Calculated properties

thermal ALD of NiSi on Ni/Si-terminated NiSi(111) from Ni(dmap)2, then SiH3Cl (doses: 10 Pa for 2 s then 100 Pa for 10 s, with 5 s purges, dmap: 1-dimethylamino-2-propoxide) was studied in a mean-field microkinetic model on RPBE//rev-vdW-DF2 (worse than guessing on published processes) (remark: this model missed its lab check; the precursor already loosens a ligand as it lands; the model has no sink for the precursor's carbon, so any that stays limits growth; saturation is unsure, as dense layers rebuild the surface; no growth of NiSi, with solid SiO2 favoured; that may be false, as this functional puts deposition too far uphill), where its net Ni GPC at 100 °C equals 0.00 atoms/nm² and its net Si GPC at 100 °C equals 0.00 atoms/nm².
Within a mean-field microkinetic model on RPBE//rev-vdW-DF2 (worse than guessing on published processes), thermal ALD of Ni2Si on Ni-terminated δ-Ni2Si(100) (axes b < a < c) from Ni(EtCp)2, then SiH4 (doses: 10 Pa for 2 s then 100 Pa for 10 s, with 5 s purges) (remark: this model missed its lab check; growth from the precursor alone may be false; the model has no sink for the precursor's carbon, so any that stays limits growth; saturation is unsure, as dense layers rebuild the surface; no growth of Ni2Si; that may be false, as this functional puts deposition too far uphill) is found to have a net Ni GPC at 100 °C of 0.00 atoms/nm², a net Si GPC at 100 °C of 0.00 atoms/nm², a net Ni GPC at 200 °C of 0.00 atoms/nm², a net Si GPC at 200 °C of 0.00 atoms/nm², a net Ni GPC at 300 °C of 0.00 atoms/nm² and a net Si GPC at 300 °C of 0.00 atoms/nm².
Within a mean-field microkinetic model on r2SCAN+rVV10//rev-vdW-DF2 (worse than guessing on published processes), thermal AB-cycle ALD of NiSi2 (A = NiCl2, B = Si3H8) on Si-terminated NiSi2(111) (doses: 10 Pa for 2 s then 100 Pa for 10 s, with 5 s purges) (remark: this model missed its lab check; growth from the precursor alone may be false; some by-products' volatility is assumed; saturation is unsure, as dense layers rebuild the surface; no growth of NiSi2; that may be false, as this functional puts deposition too far uphill; not yet steady) is found to have a net Ni GPC at 100 °C of 0.041 atoms/nm² and a net Si GPC at 100 °C of -0.011 atoms/nm².